First-principles data

amorphous SiO2 with 4.1 OH per nm², band of the wag of CH2 bonded to C and N (one mode per cell) at the reacting site after the step (O)2Hf(NEtMe)2* + H2O → (O)2Hf(NEtMe)(OH)* + HNEtMe (earlier: Hf(NEtMe)4 binds at O-H and loses NEtMe as HNEtMe, then the grafted group loses NEtMe as HNEtMe to another O-H), 1.5 nm² cell by r2SCAN+rVV10 (remark: not checked against measurements; one small patch, and a learned potential made the glass; the product may have lower forms) → IR intensity per cell with the field normal to the surface 0.0 km/mol